Simulation summary

Q: What does r2SCAN meta-GGA give for hexagonal molybdenum triselenide (MoSe₃) in #182 (remark: doubtful: the cell's symmetry or starting geometry may have kept it from a lower structure)?
A: The average first-shell bond length around the Se site is 2.480 Å.